DFT results

r2SCAN meta-GGA run on Al,Cl-codoped polar orthorhombic Hf0.5Zr0.5O2 (Pca2₁) with Al on 6.25% of cation sites and Cl on 3.12% of anion sites, stress-free, one Hf15Zr15Al2O62Cl2 SQS, homogeneous ferroelectric reversal, oxygen shifting across the cation planes via the Pbcm phase (remark: the same calculation in r2SCAN+rVV10 missed its lab check; real films switch at far lower fields) finished: forward intrinsic coercive field (maximum-slope estimate from the switching path) = 18.9 MV/cm, intrinsic coercive field for backward switching, from the steepest slope of the energy path = 18.6 MV/cm
RPBE run on diffusion of the interstitial H along the (114)[1-10] symmetric tilt grain boundary in C11b MoSi2 (remark: not checked against measurements) finished: segregation energy referenced to the identical defect in bulk MoSi2 (negative values favor segregation) = -0.80 eV
HSE06 hybrid DFT run on beta-SiC, Fe incorporated on the Si sublattice, total magnetic moment 3 μB for q = +1 and 4 μB for q = 0 (remark: from an extrapolated curve; such barriers missed their lab check, and real ones can be far lower) finished: classical electron trapping barrier from configuration-coordinate potential energy curves, defect charge +1 before capture = 1.51 eV, classical hole capture barrier at charge 0 from the configuration coordinate diagram = 0.08 eV
optB88-vdW//rev-vdW-DF2 run on H elimination from adsorbed SiH4 to adsorbed SiH3 on Si-terminated PtSi(011) (lattice axes b < a < c) carrying 10.1 F/nm², slab area 1.58 × 10⁻¹⁴ cm² per cell (remark: the same calculation in rev-vdW-DF2 missed its lab check on clean surfaces' barriers; the surface itself rearranges; the layer rearranges into a lower form than its reference; an adsorbed state may be short-lived; it may split as it lands; the layer has a lower arrangement that the search missed; counts from the reactant's rearranged layer; the top may be too high, as its layer is in a higher form than the reactant's; may include a further rebuilding of the surface; the barrier may be too low, as DFT didn't follow the whole path) finished: ETS − EIS, with the adsorbed reactant as initial state = 1.00 eV
HISS run on B1 N1 (F-43m, #216), N vacancy, total magnetic moment 0 μB for q = +1 and 1 μB for q = 0 (remark: such values missed their lab check) finished: emission FWHM at 0 K for electron capture in charge state +1 = 0.46 eV, FWHM at 0 K of the luminescence from hole capture by a centre of charge 0 = 0.80 eV
HSE06 on r2SCAN geometries run on indium gallium oxide (amorphous, 2 In per 1 Ga), O atom (bonded to 4 In; 2.59 Å from the defect) at an O vacancy holding two H (charge 0; as two H on metals; the missing O was bonded to 4 In; nearest metals In at 2.2 Å, In at 2.2 Å, In at 2.3 Å, In at 2.4 Å and Ga at 3.7 Å) (remark: such values missed their lab check; a learned potential made the glass) finished: ¹⁷O C_Q = 2.42 MHz
PBEsol ΔSCF on r2SCAN+rVV10 geometries run on amorphous Ta2O5 with 4.7 OH groups/nm², O atom (in C2H6AlO; bonded to H and Al) of the adsorbed product of the step O-AlEt2* + H2O → O-AlEt(OH)* + C2H6 (earlier: AlEt3 monomer binds at O-H and loses Et as C2H6), adsorbed at an areal density of 0.79/nm² (remark: its lab check passed, but had no case like this; one small patch, and a learned potential made the glass; the surface is metastable, as it has a lower form; the product may have lower forms) finished: O 1s BE (vs. E_vac of the adsorbate-free surface, one-point calibration to experiment) = 535.14 eV, O 1s core-level shift with respect to the substrate line = -0.20 eV
ωB97M-V//ωB97X-D3(BJ) run on the gas-phase dissociative ionization e⁻ + Te(NMe2)2 → Te(NMe2) + NMe2⁺ (rearranged) + 2 e⁻ (remark: not checked against measurements) finished: thermochemical threshold at 0 K = 7.49 eV